Simulation summary

* RbY2AgSe4 (Cmcm, #63): r2SCAN+rVV10 electron effective mass along [100] 0.34 m₀, electron effective mass along b 1.3 m₀, effective electron mass in the c direction 6.7 m₀
* Ag3AsO4 (R3c, #161): DFT-r2SCAN electron effective mass in the ab plane 0.49 m₀, effective electron mass in the c direction 0.35 m₀
* Ba2Nb2TeO10 (Pbca, #61): DFT-r2SCAN effective electron mass in the c direction 1.3 m₀, electron effective mass along [100] 1.9 m₀
* AgNiF6 (R-3): r2SCAN+U electron effective mass in the ab plane 2.3 m₀, effective electron mass in the c direction 3.2 m₀
* Cd3PI2Br (Pm): r2SCAN+rVV10 electron effective mass along b 0.21 m₀, electron effective mass at 15° from the normal to the bc plane 0.22 m₀, electron m* at 15° relative to the c axis 0.25 m₀
* C16H22O2 (P-1, #2): r2SCAN+rVV10 electron effective mass along b 3.4 m₀, electron m* at 10° relative to the a–b plane normal 26 m₀
* Rb2Cd2TeO6 (C2/m, #12): DFT-r2SCAN electron m* at 4° relative to the a–b plane normal 0.50 m₀, m_e* perpendicular to that axis 0.34 m₀
* La3LuZr4O14 (R-3m, #166): DFT-r2SCAN electron effective mass in the ab plane 0.78 m₀, effective electron mass in the c direction 1.0 m₀
* CuCrO4 (C2/c): DFT-r2SCAN electron m* at 7° relative to the c axis 3.1 m₀, electron effective mass along b 6.6 m₀, electron effective mass at 7° from the normal to the bc plane 16 m₀
* NaSr2IrO6 (P2_1/c, #14): DFT-r2SCAN electron effective mass along b 6.3 m₀, electron m* at 12° relative to the a–b plane normal 7.3 m₀, electron effective mass in a direction tilted 12 degrees from the a axis 16 m₀
* C10H13NO5 (P-1): r2SCAN+rVV10 electron effective mass along a direction 14° from [1−10] 4.3 m₀, effective mass of electrons in the [110] direction 7.9 m₀
* AgPb(BF4)F2 (P1, #1): r2SCAN+rVV10 electron effective mass in a direction tilted 15 degrees from the a axis 0.94 m₀, electron effective mass along a direction 7° from [11−1] 1.1 m₀, effective mass of electrons at an angle of 16° to the crystallographic b axis 1.8 m₀
* NaMg2CoH8 (P-3m1, #164): DFT-r2SCAN electron effective mass in the ab plane 0.59 m₀, effective electron mass in the c direction 1.3 m₀
* Rb2NaLiS2 (Ibam): r2SCAN+rVV10 electron effective mass along b 0.31 m₀, electron effective mass along [100] 0.33 m₀, effective electron mass in the c direction 0.35 m₀
* Cs5AsS4Cl2 (Amm2, #38): r2SCAN+rVV10 electron effective mass along b 0.99 m₀, effective electron mass in the c direction 1.1 m₀
* FeSnF4 (P-1, #2): r2SCAN+U electron m* at 4° relative to the c axis 0.50 m₀, electron effective mass along a direction 26° from [110] 0.75 m₀, electron effective mass along a direction 13° from [1−10] 0.79 m₀
* Y3TeI7 (P3m1, #156): r2SCAN+rVV10 electron effective mass in the ab plane 0.86 m₀
* FeSeO4·H2O (C2/c, #15): r2SCAN+U electron effective mass at 13° from the normal to the bc plane 0.53 m₀, electron effective mass along b 0.54 m₀, electron m* at 13° relative to the c axis 0.61 m₀
* K2PbThTe4 (P2/m, #10): r2SCAN+rVV10 electron effective mass along b 0.47 m₀, effective mass of electrons in the [101] direction 0.76 m₀, electron effective mass along a direction 4° from [10−1] 14 m₀
* MgP4O6Cl10 (P-1): r2SCAN+rVV10 electron effective mass m* along a direction tilted 15° from the reciprocal axis b* 9.9 m₀, electron m* at 5° relative to the c axis 12 m₀, electron effective mass in a direction tilted 15 degrees from the a axis 47 m₀
* Tl3CrNp2S6 (C2/m): DFT-r2SCAN electron effective mass in a direction tilted 11 degrees from the a axis 1.9 m₀, electron effective mass along b 2.4 m₀, electron m* at 11° relative to the a–b plane normal 6.0 m₀
* Cs3FeS3 (Cmce, #64): r2SCAN+rVV10 electron effective mass along b 22 m₀, electron effective mass along [100] 42 m₀
* CsScH2As2O8 (P-1): DFT-r2SCAN electron effective mass along a direction 14° from [1−1−1] 0.54 m₀, electron effective mass along a direction 14° from [1−11] 0.58 m₀, electron effective mass along a direction 15° from [110] 0.63 m₀
* C2H8N2O7V2Zn2 (P2_1, #4): r2SCAN+U+rVV10 electron effective mass in a direction tilted 4 degrees from the a axis 15 m₀, electron effective mass along b 24 m₀